First-principles data

B27 TiSi(001) slab, 5.0 Å thick film | DFT-PBEsol | density of states within about 0.2 eV of the Fermi level 1.230 states/eV per atom
GaAl2NAs2 (Imm2) | r2SCAN+D3(BJ) | density of states within about 0.2 eV of the Fermi level 0.012 states/eV per atom
Ru, film with its surfaces parallel to the (10-10) planes, about 12 Å thick, with nickel in place of the outermost ruthenium | DFT-r2SCAN | density of states within about 0.2 eV of the Fermi level 1.100 states/eV per atom
HfPtSi2(010) slab (Pmc21), 13.6 Å thick film | DFT (LDA) | density of states within about 0.2 eV of the Fermi level 0.563 states/eV per atom
Ca2N (R-3m), (11-20) surface, 3.6 Å film | DFT-PBEsol | density of states within about 0.2 eV of the Fermi level 0.397 states/eV per atom
In (I4/mmm), (001) surface, 9.1 Å film | DFT-PBEsol (remark: doubtful) | density of states within about 0.2 eV of the Fermi level 0.565 states/eV per atom
HfNbCN (R3m), (11-20) surface, 7.9 Å film | DFT-PBEsol | density of states within about 0.2 eV of the Fermi level 0.419 states/eV per atom
B2 HfCo (Pm-3m), (110) surface, 13.2 Å film | DFT-PBE (remark: not the ground state) | density of states within about 0.2 eV of the Fermi level 0.618 states/eV per atom | spin polarisation near the Fermi level 29.63 % | largest spin moment on one atom 1.052 μB
ZrGeSi(010) slab (Fdd2), 6.8 Å thick film | optB88-vdW | density of states within about 0.2 eV of the Fermi level 0.681 states/eV per atom
CaHfPt2(010) slab (Amm2), 8.5 Å thick film | DFT (LDA) | density of states within about 0.2 eV of the Fermi level 0.650 states/eV per atom
AgCuIn4 (I422) | vdW-DF2 | density of states within about 0.2 eV of the Fermi level 0.427 states/eV per atom
ordered Sn0.5Ge0.5(001) slab (Pmma), 18.8 Å film with H-terminated surfaces | RPBE (remark: doubtful) | density of states within about 0.2 eV of the Fermi level 0.051 states/eV per atom
ZrTi2N3(10-10) slab (P-3m1), 5.3 Å thick film | PW91 | density of states within about 0.2 eV of the Fermi level 0.521 states/eV per atom
CoFe (P-6m2), (11-20) surface, 7.3 Å film | DFT-PBE | density of states within about 0.2 eV of the Fermi level 1.005 states/eV per atom | spin polarisation near the Fermi level -75.72 % | largest spin moment on one atom 2.850 μB
C14 CaMg2(10-10) slab, 16.2 Å thick film | DFT-PBEsol | density of states within about 0.2 eV of the Fermi level 0.757 states/eV per atom
IrSi2, (111) film, about 10 Å thick | DFT (LDA) | density of states within about 0.2 eV of the Fermi level 0.631 states/eV per atom
CoNiSi2(100) slab (P21), 4.4 Å thick film | DFT-PBE | density of states within about 0.2 eV of the Fermi level 0.622 states/eV per atom
Nb2Cr2CN(110) slab (P4mm), 8.6 Å thick film | DFT (LDA) (remark: doubtful) | density of states within about 0.2 eV of the Fermi level 0.624 states/eV per atom
GaBi(001) slab (P4/nmm), 18.8 Å thick film | DFT-PBEsol (remark: doubtful) | density of states within about 0.2 eV of the Fermi level 0.299 states/eV per atom
WGeSi(110) slab (I4mm), 11.6 Å thick film | DFT-PBE | density of states within about 0.2 eV of the Fermi level 0.602 states/eV per atom
Li2VO2F, film with its surfaces parallel to the (100) planes, thickness: approx. 9 Å, indexing: ordered cell, substitution: Ni for outermost V | DFT-r2SCAN | density of states within about 0.2 eV of the Fermi level 0.161 states/eV per atom | spin polarisation near the Fermi level 99.95 % | largest spin moment on one atom 1.304 μB
TiMo (Cmmm) | WC | density of states within about 0.2 eV of the Fermi level 1.186 states/eV per atom | mean Fermi velocity 4.438 10⁵ m/s
ordered W0.5Mo0.5(001) slab (Pmmm), 15.6 Å thick film | PW91 | density of states within about 0.2 eV of the Fermi level 0.658 states/eV per atom
PtPdAuIn(110) slab (Pmm2), 9.5 Å thick film | DFT-PBE | density of states within about 0.2 eV of the Fermi level 0.389 states/eV per atom